Compound  Space group  Functional  Remark  ΔE_mix vs. Fmm2 Ga₂Al₂As₃Sb and Fmm2 Ga₂In₂As₃Sb [meV atom⁻¹]
Ga₂AlInAs₃Sb  #8  MS2  doubtful: it includes the strain energy of another functional's geometry  -1.054